Computed values

Compound	Symmetry	Case	lab value	Functional	Remark	Result
P3H12IBr2	R-3c	-	-	r²SCAN+rVV10	-	formation energy per atom -0.1 eV atom⁻¹
LuInGa2O6	Ibca	-	-	DFT-r2SCAN	-	net spin moment 0.0 μB/atom
TlAlSe2	I4/mcm	-	-	r²SCAN, of the electrons alone, at long wavelengths	-	refractive index anisotropy (Δn) 0.105; refractive index 2.761
K3SrNiGe	P4/nmm	-	-	DFT-r2SCAN	-	formation energy per atom -0.2 eV atom⁻¹
KNbS2	P63/mmc	-	-	r²SCAN, averaged at 300 K	-	average hole effective mass 0.56 m0
Rb2CaSnF6	Fm-3m	-	-	r²SCAN+rVV10	-	calculated direct gap Eg^dir 4.34 eV
BiBr3	R-3c	-	-	HSE06+D3	-	calculated Eg 2.3 eV
PTeI	R3m	-	-	HSE06+D3	-	net spin moment 0.0 μB/atom
Mn2Pt4P	I4/mmm	-	-	DFT-r2SCAN	-	current spin polarization P (majority minus minority) 0.0 %; minimum plasma frequency over all directions 3.39 eV; maximum plasma frequency over all directions 4.12 eV; ρ × λ 21.2 10⁻¹⁶ Ω m²; ρ0λ along the optimal transport axis 19.6 10⁻¹⁶ Ω m²; resistivity × electron MFP, worst axis 25.4 10⁻¹⁶ Ω m²
Na2LiP	Cmcm	-	-	r²SCAN+rVV10	-	average volume per atom 21 Å^3/atom
MoO2(SeO3)	P21/m	-	-	DFT-HSE06	-	calculated Eg 2.9 eV
BaAu	Fm-3m	-	-	DFT-r2SCAN	-	net spin moment 0.0 μB/atom
AgHgAuS2	C2/c	-	-	r²SCAN+rVV10	-	average volume per atom 22 Å^3/atom
Mg3Hg4Pb	Im-3m	-	-	DFT-r2SCAN	-	average volume per atom 23 Å^3/atom
IrPt2B3	P-3m1	-	-	DFT-r2SCAN	-	formation energy per atom -0.2 eV atom⁻¹
BiOI	C2/m	gap: HSE06, wavelength: 589, thickness: 500	-	r²SCAN+D4 with independent particles and HSE06's gap, at 589 nm	-	sub-direct-gap refractive index n(589 nm) 2.76; birefringence at 589 nm (if below the direct band gap) 0.873
InSeBr	R3m	-	-	a calculation of effective masses (r²SCAN on HSE06's structure, without spin-orbit coupling)	-	average hole effective mass 1.29 m0; DOS effective mass of electrons mde 1.35 m0; electron effective mass in the lightest direction 0.46 m0; maximum directional electron effective mass 1.28 m0; vertical energy gap from the conduction band edge to the next band up 2.89 eV; density of states effective mass of holes mdh 4.53 m0
Li3Au	P63/mmc	-	-	DFT-r2SCAN	-	ρ_calc 5.77 g/cm3; energy above the lowest-energy combination of other phases 23 meV per atom; energy of cohesion 2.41 eV atom⁻¹; Fermi-level density of states 0.32 per eV per atom
Ca(N3)2	Fddd	-	density 2.2 g/cm³	r²SCAN+rVV10	-	ρ_calc 2.28 g/cm3; energy above the lowest-energy combination of other phases 74 meV per atom; energy of cohesion 4.69 eV atom⁻¹
Li4ZnO3	I-4m2	-	-	QSGW	-	minimum vertical gap Eg,dir in qsGW 7.63 eV
Rb3TbF6	P21/c	-	-	DFT-HSE06	4f levels left out	calculated Eg 8.4 eV
ScTe	P4/nmm	-	-	linear response in PBEsol	-	λep 0.43
Bi2O3	C2/m	-	Bi2O3 (α (bismite), P21/c): density 9.37 g/cm³ (calculated from unit cell, X-ray density)	DFT-r2SCAN	-	ρ_calc 9.38 g/cm3
Ba2Au	R-3m	-	-	DFT-PBEsol	-	ωln 5.3 meV; λ × mean-squared phonon energy 15 meV²